AlZnCuMn (P4mm) / PBE / lattice constant a: 2.763 Å / lattice constant c: 20.82 Å / density: 6.608 g/cm³ / mean distance to the nearest neighbour: 2.602 Å / shortest distance from Mn to its first shell of neighbours: 2.579 Å / longest distance from Mn to its first shell of neighbours: 2.763 Å
Ti2Ni2N3F3 (R3) / PBE / lattice constant a: 5.173 Å / lattice constant c: 14.87 Å / density: 4.514 g/cm³ / mean distance to the nearest neighbour: 1.969 Å / shortest distance from Ti to its first shell of neighbours: 1.920 Å / longest distance from Ti to its first shell of neighbours: 2.090 Å
LiTlSnSb2 (P-4m2) / PBE / lattice constant a: 4.673 Å / lattice constant c: 8.167 Å / density: 5.339 g/cm³ / mean distance to the nearest neighbour: 2.999 Å
V2CaF10 (C2) / PBE+U / lattice constant a: 9.092 Å / lattice constant b: 6.639 Å / lattice constant c: 7.701 Å / β of the conventional cell: 115.6 °
NaAgClBr (R3m), -0.75% biaxial strain in the (0001) plane / PBEsol / lattice constant a: 4.026 Å / lattice constant c: 19.30 Å / density: 4.526 g/cm³ / mean distance to the nearest neighbour: 2.784 Å / shortest distance from Na to its first shell of neighbours: 2.784 Å / longest distance from Na to its first shell of neighbours: 2.954 Å
Fe2Co2Ni (R3m), -1.5% biaxial strain in the (0001) plane / PBE / lattice constant a: 2.471 Å / lattice constant c: 31.30 Å / density: 8.674 g/cm³ / mean distance to the nearest neighbour: 2.465 Å / shortest distance from Fe to its first shell of neighbours: 2.471 Å / longest distance from Fe to its first shell of neighbours: 2.602 Å
ordered W0.5Mo0.5O3 (Pmm2), (001) biaxial strain, ε = +2.4% / PBE / lattice constant a: 3.882 Å / lattice constant b: 7.715 Å / lattice constant c: 3.955 Å / density: 5.269 g/cm³ / mean distance to the nearest neighbour: 1.850 Å / shortest distance from W to its first shell of neighbours: 1.782 Å
HfZrMo2Si2 (Pmc21), +1.6% biaxial strain in the (001) plane / r²SCAN / lattice constant a: 3.561 Å / lattice constant b: 8.327 Å / lattice constant c: 6.867 Å / density: 8.445 g/cm³ / mean distance to the nearest neighbour: 2.606 Å / shortest distance from Mo to its first shell of neighbours: 2.537 Å